First-principles data

With optB88-vdW, we obtain for the (010) surface plane of alumina (space group Pbcn) (4.8 Å film) an ionization energy of 6.58 eV.